{"compound": "Li₃TaO₄", "space_group": "I4̄3m, no. 217", "system": "neutral oxygen vacancy (next to 3 Li and 3 Ta), 32-atom supercell, referenced to the pure elements", "method": "DFT-PBEsol", "defect formation energy [eV]": 5.97}
{"compound": "SrPtNiGa₂", "space_group": "P4/nmm, no. 129", "system": "neutral nickel-on-gallium antisite (4-fold site), 30-atom supercell, referenced to the pure elements", "method": "DFT-r2SCAN", "defect formation energy [eV]": 1.38}
{"compound": "Nb₂W₅Mo₅", "space_group": "C2/m, no. 12", "system": "neutral niobium vacancy, 36-atom supercell, referenced to the pure elements", "method": "DFT-PBEsol", "defect formation energy [eV]": 3.93}
{"compound": "CdZn₃S₃Se", "space_group": "Pmm2, no. 25", "system": "neutral sulfur vacancy (site 2 of 3), 32-atom supercell, referenced to the pure elements", "method": "MACE-MPA-0+D3(BJ) (machine-learned potential)", "defect formation energy [eV]": 3.17}
{"compound": "TiPt₂Ga", "space_group": "Pmmn, no. 59", "system": "neutral gallium-on-titanium antisite, 32-atom supercell, referenced to the pure elements", "method": "r²SCAN+SOC", "remark": "doubtful: it includes the strain energy of another functional's geometry", "defect formation energy [eV]": 1.79}
{"compound": "Ca3Pd2", "space_group": "P4/mbm", "system": "neutral B interstitial, 30-atom cell, Ca-rich", "method": "DFT-r2SCAN", "defect formation energy [eV]": 1.23}
{"compound": "Ti4CuAl", "space_group": "P4/mmm", "system": "neutral Ti-on-Cu antisite, 24-atom cell, from the pure elements", "method": "MACE-MPA-0 (machine-learned potential)", "defect formation energy [eV]": 0.98}
{"compound": "Ga₆NAs₄Sb", "space_group": "Cm, no. 8", "system": "neutral arsenic vacancy (site 4 of 4), 36-atom supercell, referenced to the pure elements", "method": "DFT (LDA)", "remark": "doubtful: it includes the strain energy of another functional's geometry", "defect formation energy [eV]": 2.48}